[ωB97M-V/SMD//B3LYP-D4] aqueous cleavage of the Si-O bond of SiF3-OB(OH)3⁻ (a cluster model of borosilicate glass) by water, pure water, 3 explicit water molecules added, via the associative pathway (remark: this method missed its lab check; rough, as its top isn't a saddle): ΔG‡(25 °C, largest rise from reactants or any earlier minimum) = 27.8 kJ/mol, log10 of the Eyring rate constant per bond (s⁻¹) in pure water at 25 °C = 7.9
[ωB97M-V/C-PCM//B3LYP-D4] reaction in which HF cleaves the Hf–N bond of Hf(OH)₃-NH₂, a model fragment of an oxidised hafnium nitride surface, in an aqueous medium, plus 3 explicit H2O, etchant conc. 1 M, route beginning with attachment of the incoming group to the metal (remark: this method missed its lab check; the metal has fewer neighbors than in many solids, so may react far more easily than its film; the metal may hold too few waters; ωB97M-V's barriers on metals are below measured ones): ΔG‡(25 °C, largest rise from reactants or any earlier minimum) = 69.0 kJ/mol, log10(k_Eyring/s⁻¹) per bond at 25 °C with 1 mol/L etchant = 0.7
[PBE0-D3(BJ)/SMD//B3LYP-D4] aqueous cleavage of the Si-Si bond of SiF-Si under the dimer of a nine-atom cage cut from Si(100) and capped with H (a cluster model of silicon) by F⁻, plus 3 explicit H2O, etchant conc. 1 M, proceeding associatively on a path other than the lowest found (remark: this method missed its lab check; rough, as a constrained structure stands in for a saddle): ΔG‡(25 °C, largest rise from reactants or any earlier minimum) = 78.9 kJ/mol
[ωB97M-V/C-PCM//B3LYP-D4] the aqueous cleavage of the Hf-O bond of Hf(OH)3-OAl(OH)2(H2O) (a cluster model of doped or mixed HfO2) by H3PO4, 3 further explicit waters, etchant at 1 mol/L, a path on which the metal first binds the new group (remark: this method missed its lab check; the metal has fewer neighbors than in many solids, so may react far more easily than its film; the metal may hold too few waters; ωB97M-V's barriers on metals are below measured ones; forms with a further bridge, which can be much lower, were left out): ΔG‡(25 °C, largest rise from reactants or any earlier minimum) = 92.5 kJ/mol, log10(k_Eyring/s⁻¹) per bond at 25 °C with 1 mol/L etchant = -3.4
[ωB97M-V/SMD//B3LYP-D4] splitting of the Ge–H bond in GeH(GeH₃)₂–H (a cluster mimicking Ge) on reaction with HF under aqueous conditions, extra explicit H2O: 3, etchant: 1 mol/L, pathway: direct, no adduct (remark: this method missed its lab check; ωB97M-V's barriers for Ge and SiGe are far above those from measured etch rates): ΔG‡(25 °C, largest rise from reactants or any earlier minimum) = 145.4 kJ/mol, log10(k_Eyring/s⁻¹) per bond at 25 °C with 1 mol/L etchant = -12.7, log10 k_Eyring (second order, per bond, k in L mol⁻¹ s⁻¹, dilute limit, 25 °C) = -12.7
[LC-ωPBE-D3(BJ)/SMD//B3LYP-D4] Si–O scission in SiO₂ by F⁻(aq) with NH₄⁺(aq) (cluster model: Si(OSiH₃)F₂-OSiH₃), 1 M pre-complexed etchant, +3 explicit H2O, associative route (remark: this method missed its lab check): ΔG‡(25 °C, largest rise from reactants or any earlier minimum) = 43.3 kJ/mol, log₁₀(k_TST/s⁻¹) per bond (25 °C, [preassociated etchant] = 1 M) = 5.2
[PBE0-D3(BJ)/SMD//B3LYP-D4] HF₂⁻-induced splitting of Si(OH)₂F-OSiH₃ (SiO₂ model cluster) at its Si–O bond under aqueous conditions, associative attack at 1 molar etchant, with 3 more water molecules included explicitly (remark: this method missed its lab check): ΔG‡(25 °C, largest rise from reactants or any earlier minimum) = 43.4 kJ/mol, log10(k_Eyring/s⁻¹) per bond at 25 °C with 1 mol/L etchant = 5.2
[PBE0-D3(BJ)/SMD//B3LYP-D4] aqueous-phase Ti–O bond scission via O-attack of NH₂OH on the TiO₂ model cluster Ti(OH)₃-OTi(OH)₃, extra explicit H2O: 3, etchant: 1 mol/L, pathway: direct, no adduct (remark: this method missed its lab check; rough, as its top isn't a saddle; a lower path may exist; the metal has fewer neighbors than in many solids, so may react far more easily than its film; the metal may hold too few waters; ωB97M-V's barriers on metals are below measured ones; forms with a further bridge, which can be much lower, were left out): Gibbs free energy barrier at 25 °C (largest rise from the reactants or any preceding minimum, including off-path minima) = 37.5 kJ/mol, log10(k_Eyring/s⁻¹) per bond at 25 °C with 1 mol/L etchant = 6.2
[ωB97M-V/C-PCM//B3LYP-D4] aqueous cleavage of the Si-O bond of Si(C3H7)(OH)2-OSiH3 (a cluster model of a low-k film or a silane's monolayer) by acid hydrolysis with H3O⁺, associative attack at 1 molar etchant, with 3 more water molecules included explicitly (remark: this method missed its lab check; probably too high, as the hydronium must stay beside the bond): ΔG‡(25 °C, largest rise from reactants or any earlier minimum) = 89.4 kJ/mol, log10(k_Eyring/s⁻¹) per bond at 25 °C with 1 mol/L etchant = -2.9
[r2SCAN-D4/SMD//B3LYP-D4] the aqueous cleavage of the Si-O bond of Si(OH)3-OAl(OH)2(H2O) (a cluster model of a silicate of Al) by HF2⁻, 3 further explicit waters, etchant at 1 mol/L, associative path (remark: this method missed its lab check; the metal has fewer neighbors than in many solids, so may react far more easily than its film; the metal may hold too few waters; forms with a further bridge, which can be much lower, were left out): ΔG‡(25 °C, largest rise from reactants or any earlier minimum) = 54.1 kJ/mol, log10(k_Eyring/s⁻¹) per bond at 25 °C with 1 mol/L etchant = 3.3
[ωB97M-V/SMD//B3LYP-D4] hydrolytic scission, facilitated by aqueous H₃PO₄, of the silicon–nitrogen bond in SiH₂(NH₂)-NHSiH₃ (a cluster representing hydrogen-rich nitride or polysilazane), associative attack at 1 molar etchant, with 3 more water molecules included explicitly (remark: this method missed its lab check; probably overstates the barrier, as another protonated group would leave first; ωB97M-V's Si-N barriers are far below those from measured etch rates): ΔG‡(25 °C, largest rise from reactants or any earlier minimum) = 34.4 kJ/mol, log10(k_Eyring/s⁻¹) per bond at 25 °C with 1 mol/L etchant = 6.8
[r2SCAN-D4/SMD//B3LYP-D4] aqueous-phase Si–H bond breaking induced by OH⁻ in the Si(GeH₃)₂(OH)–H cluster representing SiGe, associative attack at 1 molar etchant, with 3 more water molecules included explicitly (remark: this method missed its lab check): ΔG‡(25 °C, largest rise from reactants or any earlier minimum) = 58.6 kJ/mol, log10(k_Eyring/s⁻¹) per bond at 25 °C with 1 mol/L etchant = 2.5
[LC-ωPBE-D3(BJ)/SMD//B3LYP-D4] water attack on cluster-modeled SiCN (Si(OH)₃-NHCH₃) with Si-N bond rupture in aqueous solution, extra explicit H2O: 3, medium: pure water, path: associative, not the lowest found (remark: this method missed its lab check; ωB97M-V's Si-N barriers are far below those from measured etch rates): ΔG‡(25 °C, largest rise from reactants or any earlier minimum) = 53.7 kJ/mol
[ωB97M-V/C-PCM//B3LYP-D4] Ge–Si oxidation by H₂O₂(aq) in SiGe modeled as the GeH(GeH₃)(SiH₃)-SiH₃ cluster, extra explicit H2O: 3, etchant: 1 M, path: alternative to the lowest found, mechanism: one-step oxidation (remark: this method missed its lab check; ωB97M-V's barriers for Ge and SiGe are far above those from measured etch rates): ΔG‡(25 °C, largest rise from reactants or any earlier minimum) = 143.9 kJ/mol
[ωB97M-V/C-PCM//B3LYP-D4] OH⁻-induced splitting of Si(OH)₂F-OSiH₃ (SiO₂ model cluster) at its Si–O bond under aqueous conditions, plus 3 explicit H2O, etchant conc. 1 M, proceeding associatively on a path other than the lowest found (remark: this method missed its lab check): ΔG‡(25 °C, largest rise from reactants or any earlier minimum) = 57.7 kJ/mol
[r2SCAN-D4/SMD//B3LYP-D4] Si-O bond-breaking step in wet etching of Ga silicate by aqueous H₃PO₄ (cluster model Si(OH)₃-OGa(OH)₂(H₂O)), associative attack at 1 molar etchant, with 3 more water molecules included explicitly (remark: this method missed its lab check; the metal has fewer neighbors than in many solids, so may react far more easily than its film; the metal may hold too few waters; forms with a further bridge, which can be much lower, were left out): ΔG‡(25 °C, largest rise from reactants or any earlier minimum) = 54.9 kJ/mol, log10(k_Eyring/s⁻¹) per bond at 25 °C with 1 mol/L etchant = 3.2